First-principles data

non-crystalline TiO$_{2}$ with 4.1 surface OH groups per square nanometer, MoF6 adsorbed, 1.46 nm² surface unit cell
functional: r2SCAN+rVV10
remark: one patch of a glass that a learned potential made
nearest-neighbor distance from the molecule's Mo to surface O: 2.06 Å
nearest-neighbor distance from the molecule's F to surface Ti: 2.13 Å
nearest-neighbor distance from the molecule's F to surface H: 2.12 Å
maximum adsorption-induced Mo–F bond stretching in the molecule: 9 %
adsorbate net charge from Bader analysis: -0.23 e

Cu$_{2}$O(100) surface bearing 5.6 bridging OH groups per nm², representing the native oxide of copper, MoCl5 adsorbed, 1.43 nm² surface unit cell
functional: r2SCAN+rVV10
remark: an electron probably moves on adsorption; includes a rearrangement of the surface
nearest-neighbor distance from the molecule's Mo to surface O: 2.02 Å
nearest-neighbor distance from the molecule's Cl to surface Cu: 2.34 Å
nearest-neighbor distance from the molecule's Cl to surface H: 2.41 Å
maximum adsorption-induced Mo–Cl bond stretching in the molecule: 8 %
adsorbate net charge from Bader analysis: -0.99 e

disordered RuO$_{2}$/Ru(0001) with 3.8 OH nm⁻², a stand-in for ruthenium's native oxide, MoCl5 adsorbed, 1.57 nm² surface unit cell
functional: r2SCAN+rVV10
remark: includes a change of the surface's moments; includes a rearrangement of the surface; one patch of a glass that a learned potential made
nearest-neighbor distance from the molecule's Mo to surface O: 1.87 Å
nearest-neighbor distance from the molecule's Cl to surface Ru: 2.32 Å
nearest-neighbor distance from the molecule's Cl to surface H: 2.20 Å
maximum adsorption-induced Mo–Cl bond stretching in the molecule: 16 %
adsorbate net charge from Bader analysis: -0.17 e

bare amorphous Al$_{2}$O$_{3}$ substrate, MoO2Cl2 adsorbed on a full inhibitor layer of (dimethylamino)trimethylsilane (bound by SiMe3(NMe2) → SiC4H12N* + CH3*; 0.9 per nm²), 1.11 nm² surface unit cell
functional: r2SCAN+rVV10
remark: one patch of a glass that a learned potential made
nearest-neighbor distance from the molecule's Mo to surface O: 2.08 Å
nearest-neighbor distance from the molecule's O to surface Al: 1.89 Å
vertical position of the precursor's Mo atom relative to the topmost non-hydrogen atom of the unperturbed layer, positive above: -2.1 Å
adsorbate net charge from Bader analysis: -0.51 e

amorphous WO3 with 4.1 OH per nm² (a model of tungsten's native oxide), MoCl5 adsorbed on a full inhibitor layer of butanethiol (bound by BuSH + OH* → C4H9S* + H2O; 4.1 per nm²), less one molecule per cell,, 1.46 nm² cell
functional: r2SCAN+rVV10
remark: one patch of a glass that a learned potential made
nearest-neighbor distance from the molecule's Mo to surface O: 2.13 Å
vertical position of the precursor's Mo atom relative to the topmost non-hydrogen atom of the unperturbed layer, positive above: -2.1 Å
adsorbate net charge from Bader analysis: -0.11 e

beta-Si$_{3}$N$_{4}$ (0001) with 6.0 OH and 6.0 NH groups per nm², MoCl5 adsorbed, 1.50 nm² surface unit cell
functional: r2SCAN+rVV10
remark: includes a surface proton's move; the slab has a lower form
nearest-neighbor distance from the molecule's Mo to surface O: 1.87 Å
nearest-neighbor distance from the molecule's Cl to surface H: 2.06 Å
maximum adsorption-induced Mo–Cl bond stretching in the molecule: 7 %
adsorbate net charge from Bader analysis: -0.38 e

non-crystalline SiO$_{2}$ with 4.1 surface OH groups per square nanometer, MoCl5 adsorbed on a full inhibitor layer of trimethoxy(propyl)silane (bound by Si(nPr)(OMe)3 + H* → SiC5H13O2* + CH4O; 2.8 per nm²), less one molecule per cell,, 1.45 nm² surface unit cell
functional: r2SCAN+rVV10
remark: one patch of a glass that a learned potential made; the slab has a lower form
nearest-neighbor distance from the molecule's Mo to surface O: 2.37 Å
vertical position of the precursor's Mo atom relative to the topmost non-hydrogen atom of the unperturbed layer, positive above: -2.2 Å
adsorbate net charge from Bader analysis: -0.08 e

amorphous MoO$_{3}$ with 4.1 × 10¹⁴ OH/cm² (model of Mo native oxide), MoCl5 adsorbed, 1.46 nm² surface unit cell
functional: r2SCAN+rVV10
remark: one patch of a glass that a learned potential made
nearest-neighbor distance from the molecule's Mo to surface O: 2.08 Å
nearest-neighbor distance from the molecule's Cl to surface H: 2.13 Å
maximum adsorption-induced Mo–Cl bond stretching in the molecule: 7 %
adsorbate net charge from Bader analysis: 0.04 e